DFT results

At the PBEsol against the same mixture level, double perovskite barium lutetium tantalate (compare: mixture) shows an energy in PBEsol above the mixture of its competing phases of -88 meV per atom.
According to PBEsol against the same mixture, La(OH)₃·5H₂O (Cm) (compare: mixture) has an energy in PBEsol above the mixture of its competing phases of -3 meV per atom.